With RPBE-D3//r²SCAN+rVV10, we obtain for PH3 adsorbed on GaN(10-10), with one NH2 on each top Ga and one H on each top N (coverage 1.01 per nm², intact) (remark: not checked against measurements) an adsorption energy E_ads (negative = exothermic) of -0.26 eV.

With r²SCAN+rVV10, we obtain for the band of the Si-N stretch of NH2 bonded to Hf and Si (one mode per cell) at the reacting site after the step N-H* + Hf(NEtMe)4 → N-Hf(NEtMe)3* + HNEtMe on NH2-terminated α-cristobalite SiO2(101) (4.9 NH2/nm²) (lateral cell size 1.6 nm²) (remark: one of several forms of this termination; the product may have lower forms) a mean internuclear distance r of the bonds taking part in the stretch of 1.756 Å and a longitudinal interatomic force constant (Cartesian IFC) of the bond of 16.0 eV/Å².

With PBE0-D3(BJ)/SMD//B3LYP-D4, we obtain for the aqueous cleavage of the Si-N bond of Si(NH2)F2-NHSiH3 (a cluster model of silicon nitride) by H2PO4⁻ (3 further explicit waters, etchant at 1 mol/L, associative path) (remark: this method missed its lab check; probably overstates the barrier, as another protonated group would leave first; ωB97M-V's Si-N barriers are far below those from measured etch rates) a ΔG‡(25 °C, largest rise from reactants or any earlier minimum) of 35.3 kJ/mol and a per-bond log10 TST rate (rate in s⁻¹) for 1 M etchant at T = 25 °C of 6.6.

With r2SCAN meta-GGA, we obtain for the V_O-Na_Mg complex in rock-salt MgO (q = +1) (remark: such values missed their lab check) an O 1s binding-energy shift from the defect-free crystal in the initial-state approximation (average of 4 atoms 2.4 Å from the defect center) of 0.09 eV, an O 1s binding-energy shift from the defect-free crystal in the initial-state approximation (average of 4 atoms 3.1 Å from the defect center) of 0.70 eV, an initial-state O 1s core-level binding energy shift relative to the pristine crystal for an atom 3.2 Å from the defect center of -0.20 eV and an O 1s binding-energy shift from the defect-free crystal in the initial-state approximation (average of 4 atoms 3.7 Å from the defect center) of 0.70 eV.

Calculations on a Ni_Zr center in m-ZrO2 (charge -1, spin 1/2, about C1 symmetry, nucleus: Zr with 7 O at 2.05 to 2.30 Å, 3.8 Å from the atom with the most spin) with DD-PBE0 on HSE06 geometries (remark: hardly checked against measurements for such a metal; the isotropic part lacks core polarization) yield a b(⁹¹Zr) (axial hf coupling, A∥ = a + 2b) of 0.81 MHz.

With r2SCAN meta-GGA, we obtain for a K_Ga center in monoclinic Ga2O3 (6-fold O-coordinated Ga site, mean distance 2.00 Å, total magnetic moment 1 μB for q = +1 and 0 μB for q = 0) (remark: the same atoms are lower as another defect; from an extrapolated curve; such barriers missed their lab check, and real ones can be far lower) a Marcus barrier for electron capture in charge state +1 of 0.94 eV.

With CCSD(T) with measured sublimation enthalpies, we obtain for the reaction Ru(Me-amd)2(CO)2(g) + HCHO(g) → Ru(s) + 2 C2H2(g) + 4 HCN(g) + 3 CO(g) + 6 H2(g) (Me-amd: N,N'-dimethylacetamidinate) a Δ_rH(298 K) of 10.61 eV.

With r²SCAN+rVV10 on rescaled PBEsol geometries, we obtain for the [-12-10]-oriented step edge, as found on vicinal surfaces inclined toward (0001), on the (10-11) face of Co (P6_3/mmc, no. 194) (monolayer-high step on the unreconstructed (20-23) vicinal surface, 10.0 Å wide terraces with closely spaced top two planes, edge termination second lowest in PBEsol energy, with 7-fold coordinated Co as its least coordinated atom) (remark: this method missed its lab check; a single point with large forces left, so relaxing it would change the energy; depends on the convention for the terraces' area, here their perpendicular projection) a ledge formation energy per edge repeat unit of 281 meV and a step energy per unit length of 113.8 meV/Å.